DFT results

Task: estimate the PW6B95-D3(BJ)//ωB97X-D3(BJ) result for an intermediate of the gas-phase ligand exchange In(CH3)3 + AlH(CH3)2 → InH(CH3)2 + Al(CH3)3 (singlet, with both the old and the new bonds) (remark: not checked against measurements).
Answer: relative enthalpy ΔH at 298 K (isolated reactants taken as zero) -104.3 kJ/mol

Task: estimate the PW6B95-D3(BJ)//ωB97X-D3(BJ) result for the gas-phase Ta(CH3)3Cl2···BH3 adduct formed prior to ligand exchange to TaH(CH3)3Cl and BH2Cl (singlet spin state) (remark: not checked against measurements).
Answer: relative enthalpy ΔH at 298 K (isolated reactants taken as zero) -122.4 kJ/mol

Task: estimate the r2SCAN-D4//ωB97X-D3(BJ) result for the reactant complex of the gas-phase ligand exchange PtCl2(CO)2 + SiH2I2 → PtClI(CO)2 + SiH2ClI (singlet) (remark: not checked against measurements).
Answer: relative enthalpy ΔH at 298 K (isolated reactants taken as zero) -15.4 kJ/mol

Q: What does ωB97M-V//ωB97X-D3(BJ) give for the product complex of the gas-phase ligand exchange CrO2Cl2 + Zn(C2H5)2 → CrO2(C2H5)Cl + Zn(C2H5)Cl (singlet) (remark: not checked against measurements)?
A: The relative enthalpy ΔH at 298 K (isolated reactants taken as zero) is -145.6 kJ/mol.

Q: What does r2SCAN-D4//ωB97X-D3(BJ) give for an intermediate minimum on the potential energy surface for the gas-phase ligand exchange ScCl3 + Al(CH3)3 → Sc(CH3)Cl2 + Al(CH3)2Cl (singlet state, after bond formation but before bond cleavage) (remark: not checked against measurements)?
A: The relative enthalpy ΔH at 298 K (isolated reactants taken as zero) is -146.5 kJ/mol.

Q: What does r2SCAN-D4//ωB97X-D3(BJ) give for the product complex of the gas-phase ligand exchange NbCl5 + Zn(C2H5)2 → Nb(C2H5)Cl4 + Zn(C2H5)Cl (singlet) (remark: not checked against measurements)?
A: The relative enthalpy ΔH at 298 K (isolated reactants taken as zero) is -104.6 kJ/mol.

Task: estimate the PW6B95-D3(BJ)//ωB97X-D3(BJ) result for an intermediate of the gas-phase oxidative addition Ru(CH2CHCH2)2 + SiH2Cl2 → RuH(CH2CHCH2)2(SiHCl2) (singlet, with both the old and the new bonds) (remark: not checked against measurements).
Answer: relative enthalpy ΔH at 298 K (isolated reactants taken as zero) -161.4 kJ/mol

Task: estimate the PW6B95-D3(BJ)//ωB97X-D3(BJ) result for an intermediate of the gas-phase ligand exchange Cu(Me-amd) + Al(CH3)3 → Cu(CH3) + Al(Me-amd)(CH3)2 (singlet, with both the old and the new bonds; Me-amd: N,N'-dimethylacetamidinate) (remark: not checked against measurements).
Answer: relative enthalpy ΔH at 298 K (isolated reactants taken as zero) -244.1 kJ/mol

Q: What does PBE0-D3(BJ)//ωB97X-D3(BJ) give for the precursor complex for the gas-phase WCl5 + SiCl2 → W(SiCl3)Cl4 insertion (spin multiplicity 2) (remark: not checked against measurements; strong spin-orbit coupling is left out)?
A: The relative enthalpy ΔH at 298 K (isolated reactants taken as zero) is -64.7 kJ/mol.

Task: estimate the PBE0-D3(BJ)//ωB97X-D3(BJ) result for the complex between the products GaF2I and HF of the gas-phase GaF3 + HI protolysis (singlet spin state) (remark: not checked against measurements).
Answer: relative enthalpy ΔH at 298 K (isolated reactants taken as zero) -100.2 kJ/mol

Q: What does PBE0-D3(BJ)//ωB97X-D3(BJ) give for the reactant complex of the gas-phase reaction Al(CH3)3 + cyclo[NHSiH2NHSiH2] → Al(cyclo[NSiH2NHSiH2])(CH3)2 + CH4 (singlet; second reactant: a molecular model of a silazane ring of two Si; surface modeled: silicon nitride) (remark: not checked against measurements; a structure keeps a stray imaginary mode)?
A: The relative enthalpy ΔH at 298 K (isolated reactants taken as zero) is -88.0 kJ/mol.

Task: estimate the PBE0-D3(BJ)//ωB97X-D3(BJ) result for the reactant complex of the gas-phase reaction HfCp2Cl2 + SiF(OH)(OSiH3)2 → Hf(OSiF(OSiH3)2)Cp2Cl + HCl (singlet; second reactant: a molecular model of a silanol beside a fluoride; surface modeled: silica) (remark: not checked against measurements).
Answer: relative enthalpy ΔH at 298 K (isolated reactants taken as zero) -43.4 kJ/mol